Calculated properties

Compound & Symmetry & Case & Method & Remark & Result \\
\hline
NiSi$_2$ (nickel disilicide) & #225 & gallium replacing silicon & DFT (r2SCAN) & not checked against measurements & defect formation energy of dissolved Ga, chemical potentials fixed by bulk Ga and bulk Si -0.37 eV \\
AlF$_3$ (aluminium fluoride) & - & fluorine recoil atom, α-AlF$_3$, 2-fold coordinated by Al, 176-atom supercell at 0 K, recoil along [0.7 0.3 -1 0.95], 28° from the nearest bond direction, impact parameter 0.8 Å to the F atom 5.0 Å ahead, single trajectory at 42.8 eV recoil energy & r²SCAN molecular dynamics & - & excess potential energy over the defect-free crystal at t = 2.7 fs 4.48 eV; excess potential energy over the defect-free crystal at t = 4.35 fs 13.12 eV; excess potential energy over the defect-free crystal at t = 6.13 fs 16.42 eV; excess potential energy over the defect-free crystal at t = 9.05 fs 15.77 eV; excess potential energy over the defect-free crystal at t = 13.76 fs 18.07 eV; excess potential energy over the defect-free crystal at t = 20.8 fs 17.40 eV \\
ordered GeSe$_{0.75}$S$_{0.25}$ & #2 & cobalt interstitial defect, atomically ordered alloy & r²SCAN+rVV10 with HSE06 band edges & a lower state may be missing; a further charge may be stable; a charge may not be stable & highest stable charge state 2 e \\
monoclinic ZrO2 & P21/c & Ir on Zr's site, net spin 4 μB at charge +3 and 3 μB at charge +2 & DFT (r2SCAN) & the spin is unsure; one charge would lose its carrier to a band; such values missed their lab check & effective phonon frequency ħΩ for charge state +3 in the +3/+2 configuration coordinate diagram 29 meV; Franck–Condon shift d$_{FC}$ in charge state +2, from the geometry of charge state +3 0.95 eV; Huang–Rhys factor in charge state +2, starting from the geometry of charge state +3 22; effective phonon frequency ħΩ for charge state +2 in the +3/+2 configuration coordinate diagram 36 meV; 0 K emission peak width (FWHM) for capture of a CBM electron by the +3 charge state 0.52 eV \\
amorphous In-Ga-Zn oxide (In:Ga:Zn = 1:3:6) & - & Zn atom (with a share of the trapped electrons; neighbours O at 1.94, 1.98 and 1.99 Å; nearest metal Zn at 2.39 Å; 3.46 Å from the defect) at interstitial H (charge -1; as a hydroxyl; nearest metals Zn at 2.2 Å, Zn at 2.4 Å, Ga at 2.4 Å, Zn at 2.7 Å and Zn at 2.8 Å) & DFT (r2SCAN) & not checked against measurements; a learned potential made the glass; metals trap two of the electrons, and in HSE06 such forms are almost never as stable as charge +1; includes a lasting rearrangement of the glass; without the cell's charged background, about 0.2 eV higher per unit of positive charge; with the core hole its sign may differ & Zn 1s binding energy shift in the initial-state approximation, relative to the Zn mean in the pristine film 0.31 eV; initial-state Zn 1s core-level shift (CLS) from the same atom's binding energy in the pristine structure 0.78 eV \\
ordered Hf$_{0.5}$Zr$_{0.5}$O$_2$ & #7 & sulfur replacing oxygen, polar orthorhombic phase, Hf and Zr in alternate (001) planes, charge +3, spin 1/2, on the O site with 2 Hf and 1 Zr at a mean 2.11 Å, about C1 symmetry, nucleus: Hf with 6 O at 1.97 to 2.31 Å and 1 S at 2.51 Å, 2.51 Å from the atom with the most spin & DD-PBE0 on HSE06 geometries & this charge is never the stable one; the isotropic part lacks core polarization & isotropic hyperfine coupling constant of ¹⁷⁷Hf 89.7 MHz; ¹⁷⁷Hf anisotropic hyperfine parameter b (A∥ = a + 2b) 13.9 MHz \\
the reaction TiF2* → TiF* + F* on Al-terminated γ-TiAl(110) precovered with 17.5 Al per nm² & - & 1.37 nm² cell & rev-vdW-DF2 & this method missed its lab check on clean surfaces' barriers & activation barrier relative to the adsorbed reactant 0.57 eV; reverse activation energy relative to the separately adsorbed products 0.48 eV; difference in gas-referenced transition-state energy between the covered and clean surfaces (covered − clean) -0.09 eV \\
amorphous ternary oxide containing indium and zinc in a mole ratio of 1 to 3 & - & Zn atom (with a share of the trapped electrons; neighbours O at 2.03 and 2.10 Å; H at 1.58 Å; nearest metal Zn at 2.66 Å; 1.28 Å from the defect) at an O vacancy holding one H (charge -1; as H on metal; the missing O was bonded to 1 In and 3 Zn; nearest metals Zn at 1.3 Å, In at 2.0 Å, Zn at 2.1 Å, Zn at 2.3 Å and Zn at 3.1 Å) & LAK ΔSCF on r²SCAN geometries & not checked against measurements; a learned potential made the glass; it may ionize in a larger cell; metals trap two of the electrons, and in HSE06 such forms are almost never as stable as charge +1; without the cell's charged background, about 0.2 eV higher per unit of positive charge & E$_B$(Zn 2p) − ⟨E$_B$(Zn 2p, defect-free film)⟩ 0.36 eV \\
α-cristobalite SiO2(101) with 4.9 single silanols per nm² & - & reaction O-VO(OiPr)2* + H2O + H2O → O-VO(OH)(OiPr)* + iPrOH + H2O (co-reactant's ligand exchange; following O-H* + VO(OiPr)3 → O-VO(OiPr)2* + iPrOH; the grafted V is bonded to one O of the surface), 1.63 nm² cell & RPBE//r²SCAN+rVV10 & r2SCAN+rVV10 missed its lab check on barriers; a higher saddle may lie on the way & activation barrier relative to the adsorbed state 1.37 eV; TS energy vs. separated reactants 0.67 eV; reverse activation energy from the adsorbed products 0.37 eV; effective energy barrier including the desorption step (largest climb from any state to any later state) 1.37 eV \\
amorphous ternary oxide containing gallium and zinc in a mole ratio of 1 to 1 & - & O atom (neighbours Ga at 1.83 Å (which has 4 O), Ga at 1.87 Å (4 O), Ga at 2.18 Å (6 O); 2.01 Å from the defect) at an O vacancy (charge +2; the missing O was bonded to 2 Ga and 1 Zn; nearest metals Zn at 1.6 Å, Ga at 2.2 Å, Ga at 2.6 Å, Zn at 3.2 Å and Ga at 3.3 Å), 1 eV line broadening, absolute energy scale set by the measured peak of ZnO & r²SCAN with a full core hole & such values missed their lab check; a learned potential made the glass; includes a lasting rearrangement of the glass & oxygen K-edge XAS onset (0.25 Mb cross-section threshold) 532.27 eV; normalized first moment of the O K-edge XAS spectrum over 528–548 eV 538.46 eV; O K-edge NEXAFS peak position (1st of 2) 535.8 eV; O K-edge photoabsorption peak location (no. 2 of 2) 537.9 eV \\
CH$_3$CH$_2$I* dissociation to CH$_3$CHI* + H* on CH$_2$CHCH$_2$/Rh(111) with 3.0 CH$_2$CHCH$_2$ species/nm² & - & 1.01 nm² surface supercell & optB88-vdW//rev-vdW-DF2 & the same calculation in rev-vdW-DF2 missed its lab check on clean surfaces' barriers; the barrier may be too high, as the path starts above the reactants' lowest state; the clean surface's value is doubtful & difference in gas-referenced transition-state energy between the covered and clean surfaces (covered − clean) 0.94 eV \\
the reaction CHC* → CH* + C* on Ru/Si-terminated CsCl-type RuSi(110) precovered with 14.4 Si per nm² & - & 0.97 nm² cell & RPBE//rev-vdW-DF2 & the surface itself rearranges; an adsorbed state may be short-lived & reverse activation energy relative to the separately adsorbed products 2.74 eV \\
lithium in place of an nickel atom in amorphous Ni$_{55}$W$_{45}$ & - & mean of the per-site values & RPBE on r²SCAN geometries & not checked against measurements; a learned potential made the glass; only 1 site gave a value; sites were chosen for an easy hop of the host's atom & binding energy with an adjacent nickel vacancy, positive when binding is favorable -0.34 eV \\
bulk crystalline CuCl & F-43m & etch reaction CuCl(s) + 2 CO(g) → CuCl(CO)2(g) & ωB97M-V//r²SCAN+rVV10 & only r2SCAN+rVV10 has a lab check's verdict & ΔE$_{rxn}$ per atom removed (overall reaction) 0.53 eV \\
wurtzite AlN & P63mc & Ca on Al's site next to interstitial H, charge 0, Cs symmetry & DFT (r2SCAN) & - & length of the defect's H-N bond 1.021 angstrom; H···N distance from the defect H atom to the nearest acceptor it points toward 2.113 angstrom; net spin magnetic moment 0 Bohr magnetons \\
fragmentation SiF$_2$N(CH$_3$)$_2$(a) → N(CH$_3$)$_2$(a) + SiF$_2$(a) on (210)-oriented HfSi with silicon termination (axis convention b < c < a) & - & - & harmonic transition-state theory on RPBE//rev-vdW-DF2 & - & log10(k$_f$/s⁻¹) at 200 °C 8.1; log10(k$_f$/s⁻¹) at 300 °C 9.2; log10(k$_f$/s⁻¹) at 400 °C 9.9; base-10 logarithm of the per-site reverse rate constant in s⁻¹ at 300 °C and unit coverages 10.6 \\
GaAs (gallium(III) arsenide) & - & pair made of an arsenic vacancy defect and carbon replacing arsenic, charge +2, Cs symmetry, local vibrational mode: the highest of 3, mainly a stretch of Ga-C & PBEsol at r²SCAN's lattice & - & harmonic vibrational frequency (64-site supercell, single k-point) 629 1/cm \\
amorphous indium gallium zinc oxide with an atomic ratio of In:Ga:Zn = 3:2:1 & - & Ga atom (with a share of the trapped electrons; neighbours O at 1.94, 2.00, 2.05 and 2.10 Å; nearest metal In at 2.64 Å; 1.66 Å from the defect) at an O vacancy with one H 2.9 Å away (charge -1; as H on metal; the missing O was bonded to 1 In, 1 Ga and 2 Zn; the metals nearest to the vacant site are Ga at 1.7 Å, In at 1.9 Å, Zn at 2.2 Å, Zn at 2.3 Å and In at 3.6 Å) & DFT (r2SCAN) & a learned potential made the glass; it may ionize in a larger cell; metals trap two of the electrons, and in HSE06 such forms are almost never as stable as charge +1 & number of s electrons gained within the atom's sphere on introducing the defect 0.10 \\
Pd2Al3 & P-3m1 & free-standing 0.44 nm thick (10-10) film, 4 atomic layers, both faces Al-terminated, 300 K, current along [1-210] & PBEsol on rescaled r²SCAN geometries & not checked against measurements; very sensitive to the Fermi level & Sharvin conductance per unit width 2.78 G₀/nm; ballistic conductance per unit cross-sectional area 0.492 ×10¹⁵ S/m²; ballistic conductance per unit area relative to bulk 0.883; relative conductivity σ/σ$_{bulk}$ (constant-τ approximation, same τ for both) 0.566 \\
GaSb (gallium antimonide) & #216 & tensile axis [100], superimposed isotropic tension held at 2 GPa, remaining stresses relaxed, with the hydrostatically expanded crystal as the stress and strain reference & DFT (r2SCAN) & on a k-mesh that may miss the band edges & computed band gap at 12.5% tensile strain 0.00 eV; computed band gap at 15% tensile strain 0.00 eV; computed band gap at 17.5% tensile strain 0.00 eV; computed band gap at 20% tensile strain 0.00 eV; computed band gap at 22.5% tensile strain 0.00 eV; computed band gap at 25% tensile strain 0.00 eV \\
clean (100) surface of TiN & - & one impact of a neutral 5 eV Cl atom, incident along the normal, aimed at a point 0.1 Å from the highest Ti atom, on a line that passes 0.10 Å from Ti 0.2 Å below the top and 0.10 Å from N 2.2 Å below the top, slab at 0 K & r²SCAN molecular dynamics & not checked against measurements; one trajectory, not a mean & relaxed depth of the Cl that stays below the host's highest atom, negative above it -2.4 angstrom; number of the slab's bonds left broken between the atoms that remain, after relaxing 0.00 \\
reaction 3 Cu(P(CH3)3)Cp(g) + 4 Al(CH3)3(g) → Cu3Al(s) + 3 AlCp(g) + 3 P(CH3)3(g) + 12 CH3(g) & - & - & rev-vdW-DF2 & this method missed its lab check, putting depositions too far uphill & reaction energy (electronic) 21.83 eV; Δ$_r$G at 200 °C, p$_i$ = 1 bar for every gas 13.79 eV; Δ$_r$G at 300 °C, p$_i$ = 1 bar for every gas 12.38 eV; Δ$_r$G at 400 °C, p$_i$ = 1 bar for every gas 10.99 eV \\
SiHCl$_3$* scission to SiHCl$_2$* + Cl* over Ni-terminated δ-phase Ni$_2$Si (100) (lattice axes b < a < c) carrying 2.9 preadsorbed CH$_2$CHCH$_2$ per nm² & - & 1.05 nm² surface supercell & optB88-vdW//rev-vdW-DF2 & the same calculation in rev-vdW-DF2 missed its lab check on clean surfaces' barriers; the layer rearranges into a higher form than its reference, and a lower one may exist; a pose with a barely broken bond is lower; an adsorbed state may be short-lived; the barrier may be too high, as the path starts above the reactants' lowest state & activation barrier relative to the adsorbed reactant 0.51 eV \\
gas-phase silylation Co(Me-amd)2 + SiH4 → Co(Me-amd)(SiH3) + HMe-amd & - & HMe-amd: N,N'-dimethylacetamidine, Me-amd: N,N'-dimethylacetamidinate & transition-state theory with Eckart tunneling on PW6B95-D3(BJ)//ωB97X-D3(BJ) & not checked against measurements & log10 of the high-pressure-limit rate constant (cm³ molecule⁻¹ s⁻¹) at 100 °C -24.5; log10 of the high-pressure-limit rate constant (cm³ molecule⁻¹ s⁻¹) at 200 °C -21.9; log10 of the high-pressure-limit rate constant (cm³ molecule⁻¹ s⁻¹) at 300 °C -20.2; log10 of the high-pressure-limit rate constant (cm³ molecule⁻¹ s⁻¹) at 400 °C -19.0 \\